Calculated properties

We ran PET-OMAD-S (machine-learned potential) on cubic dirubidium telluride (uniaxial [001] strain of -3%, laterally clamped) and found that its elastic strain energy is 3.136 meV per atom and its uniaxial stress (tension positive) is -0.671 GPa.

We ran Tersoff (force field) on zinc-blende GaAs in F-43m (+2.4% biaxial strain in the (001) plane) and found that its elastic strain energy is 10.27 meV per atom and its average in-plane stress (σxx + σyy)/2 (tensile > 0) is 2.928 GPa.

We ran PBEsol+D3 on ZnGeN2 in R-3m (-1.2% biaxial strain in the (0001) plane) and found that its elastic strain energy is 5.246 meV per atom and its average in-plane stress (σxx + σyy)/2 (tensile > 0) is -7.075 GPa.

We ran Stillinger-Weber (force field) on zinc-blende ZnS in F-43m (-1.5% uniaxial strain along [111]) and found that its elastic strain energy is 0.945 meV per atom and its uniaxial stress (tension positive) is -1.046 GPa.

When 2H-stannic sulfide ((0001) biaxial strain, ε = -0.5%) is calculated with PBE+D3, the elastic strain energy is 0.538 meV per atom and the average in-plane stress (σxx + σyy)/2 (tensile > 0) is -0.744 GPa.

We ran PBE+D4 on beta-trilithium nitride (+1.5% strain applied along the [1-100] axis) and found that its elastic strain energy is 0.548 meV per atom and its uniaxial stress (tension positive) is 1.413 GPa.

We ran WC on rock-salt sodium bromide in Fm-3m, no. 225 (-2% strain applied along the [001] axis) and found that its elastic strain energy is 1.518 meV per atom and its uniaxial stress (tension positive) is -0.932 GPa.

When rock-salt MgS in Fm-3m (+3% uniaxial strain along [110], other dimensions held) is calculated with r2SCAN meta-GGA, the elastic strain energy is 7.350 meV per atom and the uniaxial stress (tension positive) is 4.340 GPa.

We ran PET-MAD-S 1.6 (machine-learned potential) on zinc-blende indium monophosphide in F-43m, no. 216 ((001) biaxial strain, ε = +1.5%) and found that its elastic strain energy is 2.776 meV per atom and its average in-plane stress (σxx + σyy)/2 (tensile > 0) is 1.151 GPa.

When GaAlN2 in R-3m (+1.6% uniaxial strain along [0001]) is calculated with PET-MAD-S 1.6 (machine-learned potential), the elastic strain energy is 4.099 meV per atom and the uniaxial stress (tension positive) is 9.398 GPa.

We ran r2SCAN meta-GGA on zinc-blende aluminum monophosphide in F-43m, no. 216 (sheared by +1.5% between the [001] and [110] axes) and found that its elastic strain energy is 0.918 meV per atom and its shear stress component is 1.000 GPa.

When LiF in Fm-3m (+0.5% uniaxial strain along [001]) is calculated with r2SCAN meta-GGA, the elastic strain energy is 0.023 meV per atom and the uniaxial stress (tension positive) is 0.608 GPa.

We ran DFT (PBEsol) on SnPb₂S₂Se in I4/mmm, no. 139 ((001) biaxial strain, ε = +0.75%) and found that its elastic strain energy is 1.272 meV per atom and its average in-plane stress (σxx + σyy)/2 (tensile > 0) is 1.086 GPa.

We ran r2SCAN meta-GGA on fluorite-type PtAl2 in Fm-3m (+3% biaxial strain in the (110) plane) (remark: doubtful) and found that its elastic strain energy is 14.21 meV per atom.

We ran DFT (PBEsol) on zinc-blende ZnSe ((111) biaxial strain, ε = +2%) and found that its elastic strain energy is 6.483 meV per atom and its average in-plane stress (σxx + σyy)/2 (tensile > 0) is 2.490 GPa.

When RbO₃Br in R3m, no. 160 ((0001) biaxial strain, ε = +0.5%) is calculated with WC, the elastic strain energy is 0.100 meV per atom and the average in-plane stress (σxx + σyy)/2 (tensile > 0) is 0.209 GPa.

When hcp titanium ((0001) biaxial strain, ε = -2.4%) is calculated with spline MEAM (force field), the elastic strain energy is 14.47 meV per atom and the average in-plane stress (σxx + σyy)/2 (tensile > 0) is -5.790 GPa.

We ran PET-OMat-S (machine-learned potential) on ZnMgO₂ in R3m, no. 160 (+2.25% strain applied along the [11-20] axis) and found that its elastic strain energy is 2.435 meV per atom and its uniaxial stress (tension positive) is 2.836 GPa.

When O3-ScNaO₂ (under biaxial strain of +2% in the (0001) plane, other dimensions fixed) is calculated with PW91, the elastic strain energy is 8.908 meV per atom and the average in-plane stress (σxx + σyy)/2 (tensile > 0) is 6.029 GPa.

We ran DFT (PBEsol) on B1 sodium fluoride (+2% strain applied along the [111] axis) and found that its elastic strain energy is 1.036 meV per atom and its uniaxial stress (tension positive) is 1.383 GPa.

When AlB2-type yttrium diboride (uniaxial [11-20] strain of +2%, laterally clamped) is calculated with MACE-MPA-0 (machine-learned potential), the elastic strain energy is 5.245 meV per atom and the uniaxial stress (tension positive) is 6.869 GPa.

When B2PSb in R3m (-3% uniaxial strain along [0001]) is calculated with MACE-MPA-0 (machine-learned potential), the elastic strain energy is 8.786 meV per atom and the uniaxial stress (tension positive) is -6.191 GPa.

When dibarium nitride in R-3m, no. 166 ((0001) biaxial strain, ε = -1.2%) is calculated with MACE-MPA-0 (machine-learned potential), the elastic strain energy is 2.142 meV per atom and the average in-plane stress (σxx + σyy)/2 (tensile > 0) is -0.810 GPa.

We ran r²SCAN+D3(BJ) on Zn₂SSe in P-4m2, no. 115 ((001) biaxial strain, ε = +1.5%) and found that its elastic strain energy is 2.456 meV per atom and its average in-plane stress (σxx + σyy)/2 (tensile > 0) is 1.286 GPa.

We ran MEAM (force field) on L12 Cu₃Pt (under biaxial strain of +1.5% in the (111) plane, other dimensions fixed) and found that its elastic strain energy is 6.133 meV per atom and its average in-plane stress (σxx + σyy)/2 (tensile > 0) is 4.929 GPa.

We ran DFT (PBEsol) on Zn₂STe in R3m, no. 160 (under biaxial strain of +2.25% in the (0001) plane, other dimensions fixed) and found that its elastic strain energy is 8.302 meV per atom and its average in-plane stress (σxx + σyy)/2 (tensile > 0) is 2.859 GPa.

We ran DFT-LDA on TiSiC2 in P3m1 (+2.25% uniaxial strain along [11-20], other dimensions held) and found that its elastic strain energy is 6.194 meV per atom and its uniaxial stress (tension positive) is 7.604 GPa.

When wurtzite gallium mononitride in P6₃mc, no. 186 (-3% strain applied along the [0001] axis) is calculated with PET-OMAD-S (machine-learned potential), the elastic strain energy is 10.82 meV per atom and the uniaxial stress (tension positive) is -10.01 GPa.

We ran PET-OMAD-S (machine-learned potential) on antifluorite dilithium selenide (+1.6% strain applied along the [001] axis) and found that its elastic strain energy is 0.784 meV per atom and its uniaxial stress (tension positive) is 0.903 GPa.

We ran r2SCAN meta-GGA on SnSi₃ in P3m1, no. 156 ((0001) biaxial strain, ε = +1%) and found that its elastic strain energy is 2.719 meV per atom and its average in-plane stress (σxx + σyy)/2 (tensile > 0) is 1.806 GPa.

When NaCl-type strontium monoselenide (sheared by +4.5% between the [001] and [110] axes) is calculated with PET-OMAD-S (machine-learned potential), the elastic strain energy is 3.630 meV per atom and the shear stress component is 0.874 GPa.

When NbTa₂N₃ in R32, no. 155 (under biaxial strain of +3.6% in the (0001) plane, other dimensions fixed) is calculated with DFT (PBEsol), the elastic strain energy is 67.60 meV per atom and the average in-plane stress (σxx + σyy)/2 (tensile > 0) is 26.30 GPa.